DFT results

[HSE06, as a correction to r2SCAN+rVV10] Cs2Hg2NiBr8 in C2/m, (11-1) facet (remark: about 0.6 eV less on a face of like energy): ionization energy (HSE06) = 6.64 eV, HSE06 electron affinity of the most stable surface = 3.61 eV